Within RPBE, In at the Σ17(410)[001] STGB in fcc Cu (1 solute atom per 0.79 nm²) (remark: the same calculation in r2SCAN missed its lab check) is found to have a lowest segregation energy, referenced to a substitutional site in bulk Cu (negative values favour segregation) of -0.96 eV.